formula & case & functional & remark & DOS within ~0.4 eV of EF [states/eV per atom] \\
\hline
TaS2 & arsenic substitutional on sulfur (AsS) in a sheet, 1 in 24 & HISS & doubtful: the cells may differ in a second way, such as a distortion that only some of them made, so their differences needn't come from the stated change & 0.211 \\